Simulation summary

K2AgAs [Cmcm] by HSE06 => calculated least direct gap 1.98 eV
Y$_{2}$RhPt$_{5}$ intermetallic [P4/mmm] by PBE => net moment 0.0 μB/atom